formula  symmetry  system  method  surface energy [J/m²]
TiV2Ru2  I4/mmm  (215) surface  r²SCAN  2.97